Simulation summary

[r2SCAN with half a core hole] a-GaZnO (Ga:Zn = 5:1), O atom (of a hydroxyl; neighbours Ga at 1.86 Å (which has 4 O), Ga at 1.90 Å (5 O); H at 0.983 Å; 0.98 Å from the defect) at interstitial H (charge +1; as a hydroxyl; nearest metals Ga at 2.4 Å, Ga at 2.6 Å, Ga at 2.6 Å, Ga at 2.8 Å and Ga at 3.4 Å), 1 eV broadening, energies calibrated against the measured ZnO peak (remark: not checked against measurements; a learned potential made the glass; includes a lasting rearrangement of the glass): σ_peak of the O K-edge absorption (single peak) = 1.54 Mb
[r2SCAN with half a core hole] InGaZnO₄ (amorphous, low density, 5.53 g/cm³), O atom (of a hydroxyl; neighbours Zn at 1.96 Å (which has 5 O), Zn at 2.11 Å (5 O), In at 2.26 Å (5 O); H at 0.974 Å; 0.97 Å from the defect) at interstitial H (charge +1; as a hydroxyl; nearest metals Zn at 2.3 Å, Zn at 2.4 Å, In at 2.5 Å, Ga at 2.7 Å and Ga at 3.4 Å), 1 eV broadening, energies calibrated against the measured ZnO peak (remark: not checked against measurements; a learned potential made the glass): maximum cross-section σ_max of the 1st of 2 O K-edge absorption peaks = 1.42 Mb, O K-edge absorption cross section at the 2nd of 2 peaks = 1.28 Mb
[LAK with a full core hole on r2SCAN geometries] amorphous In-Ga oxide (In:Ga = 1:1), O atom (neighbours Ga at 1.90 Å (which has 5 O), In at 2.13 Å (5 O), In at 2.14 Å (6 O), In at 2.38 Å (7 O)), defect-free, quenched sample 8, 1 eV broadening, energy scale calibrated to ZnO's measured peak (remark: not checked against measurements; a learned potential made the glass): maximum cross-section σ_max of the 1st of 2 O K-edge absorption peaks = 1.11 Mb, O K-edge absorption cross section at the 2nd of 2 peaks = 0.83 Mb
[LAK with a full core hole on r2SCAN geometries] amorphous In-Ga-Zn-O (In:Ga:Zn = 2:1:3), O atom (neighbours Zn at 1.88 Å (which has 4 O), Zn at 1.91 Å (4 O), Zn at 1.93 Å (4 O); 2.98 Å from the defect) at an O vacancy (charge 0; the missing O was bonded to 2 In, 1 Ga and 1 Zn; nearest metals In at 2.3 Å, In at 2.4 Å, Zn at 2.5 Å, Ga at 3.0 Å and Zn at 3.2 Å), 1 eV broadening, energies calibrated against the measured ZnO peak (remark: not checked against measurements; a learned potential made the glass): maximum cross-section σ_max of the 1st of 2 O K-edge absorption peaks = 1.23 Mb, O K-edge absorption cross section at the 2nd of 2 peaks = 0.47 Mb
[LAK with a full core hole on r2SCAN geometries] amorphous In-Ga-Zn-O (In:Ga:Zn = 1:1:4), O atom (neighbours Zn at 2.00 Å (which has 4 O), Zn at 2.00 Å (5 O), In at 2.08 Å (5 O), Ga at 2.15 Å (5 O)), melt-quench model no. 6, without defects, 1 eV smearing, energy calibration from the experimental ZnO peak position (remark: not checked against measurements; a learned potential made the glass): maximum cross-section σ_max of the 1st of 2 O K-edge absorption peaks = 0.97 Mb, O K-edge absorption cross section at the 2nd of 2 peaks = 0.56 Mb
[r2SCAN with half a core hole] a-GaZnO (Ga:Zn = 1:2), O atom (neighbours Zn at 1.95 Å (which has 4 O), Zn at 1.98 Å (4 O), Zn at 2.01 Å (4 O), Zn at 2.02 Å (3 O); 3.26 Å from the defect) at an O vacancy (charge 0; the missing O was bonded to 4 Zn; nearest metals Zn at 1.5 Å, Zn at 1.6 Å, Zn at 1.9 Å, Zn at 2.2 Å and Zn at 3.1 Å), 1 eV broadening, energies calibrated against the measured ZnO peak (remark: not checked against measurements; a learned potential made the glass): maximum cross-section σ_max of the 1st of 2 O K-edge absorption peaks = 1.14 Mb, O K-edge absorption cross section at the 2nd of 2 peaks = 0.64 Mb
[r2SCAN with half a core hole] amorphous In-Ga oxide (In:Ga = 1:5), O atom (neighbours Ga at 1.93 Å (which has 4 O), Ga at 1.96 Å (4 O), Ga at 2.00 Å (5 O); 1.98 Å from the defect) at an O vacancy (charge +2; the missing O was bonded to 3 Ga; nearest metals Ga at 1.8 Å, Ga at 2.0 Å, Ga at 2.3 Å, Ga at 2.5 Å and Ga at 3.2 Å), 1 eV broadening, energy scale calibrated to ZnO's measured peak (remark: not checked against measurements; a learned potential made the glass; includes a lasting rearrangement of the glass): σ_peak of the O K-edge absorption (single peak) = 1.41 Mb
[LAK with a full core hole on r2SCAN geometries] amorphous Ga2O3, O atom (neighbours Ga at 1.82 Å (which has 4 O), Ga at 1.84 Å (5 O), Ga at 2.34 Å (4 O); 2.8 Å from the defect) at an O vacancy (charge 0; the missing O was bonded to 3 Ga; nearest metals Ga at 1.7 Å, Ga at 1.7 Å, Ga at 2.1 Å, Ga at 3.1 Å and Ga at 3.2 Å), 1 eV broadening, energy scale calibrated to ZnO's measured peak (remark: not checked against measurements; a learned potential made the glass): maximum cross-section σ_max of the 1st of 3 O K-edge absorption peaks = 1.15 Mb, O K-edge absorption cross section at the 2nd of 3 peaks = 0.93 Mb, σ_abs at the 3rd of 3 O K-edge peaks = 0.61 Mb